Calculated properties

| Crystal | Symmetry | Functional | Result |
|---|---|---|---|
| CH<sub>3</sub>NH<sub>3</sub>AsO<sub>2</sub>·H<sub>2</sub>O | P2<sub>1</sub>, no. 4 | r2SCAN+rVV10 | G-modulus 9.5 GPa; Young's modulus E 25.1 GPa; Poisson coefficient 0.32; theoretical density 2.03 g/cc; bulk modulus 21.7 GPa; universal elastic anisotropy index 1.6 |
| yttrium gold oxide Y<sub>3</sub>AuO | Cmcm, no. 63 | r2SCAN | hyperbolic bandwidth 0.00 eV; interband ε<sub>2</sub> averaged over 800–2500 nm 27 |